{"compound": "(110) LiGe surface", "space_group": "I4_1/a", "system": "10.5 Å thick", "method": "DFT (PBE)", "theoretical band gap [eV]": 0.0}